Task: estimate the LDA result for neutral Va$_{Mg}$ in SrMg$_2$H$_6$ (P4/mmm) (72-atom supercell) (remark: doubtful: the moment doesn't fit the electron count, so bands are partly filled on this k-mesh).
Answer: net magnetic moment of the simulation cell (spin only) 0.865 Bohr magnetons and largest single-site spin moment (m$_{max}$) 0.259 Bohr magnetons